Ti4CoPd (P4/mmm) / r²SCAN+rVV10 / net moment: 0.10 μB per atom
Ag₂GaAl₆ (C2/m), Cᵢ⁰ defect, supercell size: 27 atoms, reference: pure elements / DFT-r2SCAN / defect formation energy: 1.23 eV
GeBiTe₃ (P-31m) / MACE-MPA-0+D3(BJ) (machine-learned potential) / shear modulus (Hill average): 15.29 GPa / Young's modulus (Hill average): 39.64 GPa / elastic constant C11: 60.79 GPa / elastic constant C12: 18.99 GPa / elastic constant C13: 22.83 GPa / elastic constant C33: 43.93 GPa
(010) SrHOBr surface (C2/m), thickness t = 6.4 Å / r²SCAN+D3(BJ) / electron affinity: 1.29 eV
(101) Mg₂Pd surface (I4/mcm), thickness t = 10.5 Å / DFT-r2SCAN / surface energy: 1.11 J/m²
IrCo (P-3m1) / HISS / calculated band gap: 0.00 eV
(100) Ag₂Al surface (C2/c), thickness t = 3.5 Å / DFT-PBEsol / density of states within about 0.2 eV of the Fermi level: 0.505 states/eV per atom
SrCaNI (P-6m2) / r²SCANh / calculated widest gap near the Fermi level: 3.173 eV / calculated gap between filled and empty levels: 3.173 eV